(001) silicon with HfO2 over a nitrogen-containing SiO2 interlayer, Si atom (bonded to 1 F at 1.60 Å, 1 O at 1.64 Å and 2 Si at 2.35 Å; bonded to the added F; 0.5 Å into the Si from the Si/SiO2 interface at the channel's lower face) at a Si dangling bond (backed by two Si and one O) with added F (charge 0; 0.2 Å into the amorphous SiO2 from the Si/SiO2 interface at the channel's lower face) in a stack / HSE06 ΔSCF (remark: atoms' shifts narrowly missed their lab check; one small model of the interface; the frozen core made Si's shifts 12% too large in test molecules) / core-level Si 2p binding-energy shift (relative to the same atom without the defect) 0.86 eV
Si0.75Ge0.25 grown pseudomorphically on Si(001), Si atom (bonded to 3 Si at 2.35 to 2.50 Å; 2.0 Å from the defect's centre; 7.6 Å into the Si0.75Ge0.25 from the other interface) at a Si vacancy (charge -1; spin moment 1 μB; 7.6 Å into the Si0.75Ge0.25 from the interface) in a stack / HSE06 ΔSCF (remark: atoms' shifts narrowly missed their lab check; one small model of the interface; the mean of any spin-split line; includes a move of the unpaired electrons, which photoemission may not show; the frozen core made Si's shifts 12% too large in test molecules) / core-level Si 2p binding-energy shift (relative to the same atom without the defect) -0.29 eV